At the LAK on r2SCAN geometries level, Be-doped InAlP₂ (P-4m2, 3.12% of In sites substituted, 3.4×10²⁰ cm⁻³) (atomically ordered alloy, neutral dopants on a regular lattice, r2SCAN cell of the dopant-free crystal, SOC off) (remark: not checked against measurements) shows a dopant scattering potential for holes (rms matrix element times cell volume, between states 0.48 Å⁻¹ apart and 0.17 eV from the band edge) of 53 eV Å³.
According to TASK on r2SCAN geometries, AlAs (F-43m) with C on 3.12% of the As sites (6.8×10²⁰ cm⁻³) (periodic array of neutral dopants, at the undoped r2SCAN lattice, no spin-orbit coupling) (remark: not checked against measurements) has a dopant scattering potential for holes (rms matrix element times cell volume, between states 0.55 Å⁻¹ apart and 0.17 eV from the band edge) of 56 eV Å³.
According to DFT-r2SCAN, ZnTe (space group F-43m) doped with 5.6×10²⁰ cm⁻³ Sb occupying 3.12% of the Te sublattice (periodic dopant array, charge state q = 0, cell fixed to the undoped r2SCAN+rVV10 lattice, no SOC) (remark: not checked against measurements) has a dopant scattering potential for holes (rms matrix element times cell volume, between states 0.52 Å⁻¹ apart and 0.21 eV from the band edge) of 120 eV Å³.
According to LAK on r2SCAN geometries, CdTe (space group F-43m) doped with 9.0×10²⁰ cm⁻³ Li occupying 6.25% of the Cd sublattice (periodic dopant array, charge state q = 0, cell fixed to the undoped r2SCAN+rVV10 lattice, no SOC) (remark: not checked against measurements) has a dopant scattering potential for holes (rms matrix element times cell volume, between states 0.68 Å⁻¹ apart and 0.19 eV from the band edge) of 20 eV Å³.
According to TASK on r2SCAN geometries, ZnTe (space group F-43m) doped with 2.8×10²⁰ cm⁻³ Li occupying 1.56% of the Zn sublattice (periodic dopant array, charge state q = 0, cell fixed to the undoped r2SCAN+rVV10 lattice, no SOC) (remark: not checked against measurements) has a dopant scattering potential for holes (rms matrix element times cell volume, between states 0.45 Å⁻¹ apart and 0.14 eV from the band edge) of 19 eV Å³.
According to LAK on r2SCAN geometries, InAlP₂ (P-4m2) with Si replacing 1.56% of the P atoms, i.e. 3.4×10²⁰ Si atoms per cm³ (atomically ordered alloy, neutral dopants on a regular lattice, r2SCAN cell of the dopant-free crystal, SOC off) (remark: not checked against measurements) has a dopant scattering potential for holes (rms matrix element times cell volume, between states 0.48 Å⁻¹ apart and 0.17 eV from the band edge) of 180 eV Å³.